Computed values

- orthorhombic TlPbPS4 [#62], Si at the P position, 1 of 4 replaced: DFT-PBE (remark: doubtful) net spin moment of the cell 0.000 μB, largest spin moment on one atom 0.000 μB
- monoclinic ordered Sb2Se1.5Te1.5 [#8]: CHGNet 0.3.0+D3(BJ) (machine-learned potential) (remark: doubtful: it relaxed to a cell whose proportions differ from the given one's by over 8%) volume 28.8 Å³/atom
- Li2Mg [Cmcm], (100) surface, 4.9 Å film: DFT-PBE work function 2.76 eV
- hexagonal Ti3Co3SiGe2 [#174]: MACE-MPA-0 (machine-learned potential) transverse speed of sound in a polycrystal 3.268 km/s, elastic Debye temperature 457.4 K
- TaNbRu2 [P4/mmm], (110) surface, 8.7 Å film: PET-OMat-S (machine-learned potential) surface energy 2.32 J/m2
- hexagonal ordered Hf0.5Ti0.5N [#187], neutral B interstitial defect, 36-atom cell, chemical potentials of the pure elements: PET-OMat-S (machine-learned potential) formation energy 3.62 eV
- tetragonal TaW3CN3 [#99]: DFT (LDA) lattice constant a 2.941 Å, lattice constant c 9.405 Å, density 16.06 g/cm³, mean distance to the nearest neighbour 2.142 Å, mean distance from W to its 6 nearest neighbours 2.208 Å
- triclinic SiO2 [#1], Ag at the Si position (site 2 of 4), 1 of 8 replaced: DFT-PBEsol net spin moment of the cell 1 μB, largest spin moment on one atom 0.157 μB
- P-AuBr, two-dimensional crystal, 2 ML: r2SCAN+D3(BJ) (remark: doubtful) mean distance to the nearest neighbour 2.478 Å, height between the outermost atoms 10.31 Å
- tetragonal La2Y2Sc3AlO12 [#81]: DFT-PBE (remark: doubtful: it includes the strain energy of another functional's geometry) energy of mixing from LaYAl2O6 and LaYSc2O6 in the I-42m structure 9.127 meV/atom
- CdScInO4 [R3m], (11-20) surface, 8.7 Å film: DFT-PBE surface energy 0.92 J/m2
- NiFe7N2 [P4/mmm]: DFT-PBE volume 10.8 Å³/atom